Calculations on orthorhombic Hg3ZnSTe3 (Amm2) with Stillinger-Weber (force field) yield a Debye temperature from elastic constants of 151.9 K.

Calculations on tetragonal MgAl2Se4 (I-4) with PBEsol yield a Debye temperature from elastic constants of 254.2 K.

With PBEsol, we obtain for tetragonal LaLuCu2O2S2 (P4mm) a Debye temperature from elastic constants of 279.7 K.

With PBEsol, we obtain for monoclinic Mg2LiAlSe4 (Cm) a Debye temperature from elastic constants of 241.2 K.

Calculations on trigonal InMnGaF6 (P312) with PBEsol yield a Debye temperature from elastic constants of 224.4 K.

With PBEsol, we obtain for tetragonal NbVPt2 (P4/mmm) a Debye temperature from elastic constants of 414.9 K.

With PBEsol, we obtain for orthorhombic ZrTiC2 (Pmmn) a Debye temperature from elastic constants of 779.9 K.

Calculations on rhombohedral Mg2HgZn2Te5 (R3m) with PBEsol yield a Debye temperature from elastic constants of 176.7 K.

Calculations on monoclinic HfSiC2 (Cm) with PBEsol yield a Debye temperature from elastic constants of 304.8 K.

Calculations on KNaAsH (P3m1) with vdW-DF2 yield a Debye temperature from elastic constants of 201.5 K.

Calculations on orthorhombic B4PAs2Sb (Pmm2) with PET-MAD-S 1.6 (machine-learned potential) yield a Debye temperature from elastic constants of 646.4 K.

With r2SCAN, we obtain for BaCa2Bi2 (P-3m1) a Debye temperature from elastic constants of 175.1 K.

With PBEsol, we obtain for hexagonal Ru3Ni (P-6m2) a Debye temperature from elastic constants of 526.0 K.

With PBEsol, we obtain for MgV2Te4 (C2/m) a Debye temperature from elastic constants of 246.3 K.

With r2SCAN, we obtain for ScInN2 (Cmmm) a Debye temperature from elastic constants of 626.7 K.

With r2SCAN, we obtain for rhombohedral MgGe2 (R-3m) a Debye temperature from elastic constants of 322.6 K.

With HSE06, we obtain for tetragonal CaMgAu2 (P4/mmm) a Debye temperature from elastic constants of 201.9 K.

Calculations on hexagonal ScSeH (P-6m2) with PBEsol yield a Debye temperature from elastic constants of 551.5 K.

Calculations on tetragonal NbRuIr2 (P4/mmm) with PBEsol yield a Debye temperature from elastic constants of 462.2 K.

Calculations on tetragonal YScSb2O8 (I-4m2) with HISS yield a Debye temperature from elastic constants of 458.5 K.

Calculations on orthorhombic Mg2ZnS2Se (Cmc2_1) with HSE12 yield a Debye temperature from elastic constants of 319.7 K.

With PET-OMAD-S (machine-learned potential), we obtain for orthorhombic ZrAuIn (Cmcm) a Debye temperature from elastic constants of 218.2 K.

With PBEsol, we obtain for Y6As2PSb3 (C2/m) a Debye temperature from elastic constants of 312.7 K.

With optB88-vdW, we obtain for tetragonal LaNaOS (P4/nmm) a Debye temperature from elastic constants of 342.6 K.